{"compound": "Ca8CuIn2", "space_group": "C2/m", "method": "r2SCAN", "average Ca Bader charge [e]": 1.17, "average Cu Bader charge [e]": -3.25, "average In Bader charge [e]": -3.08}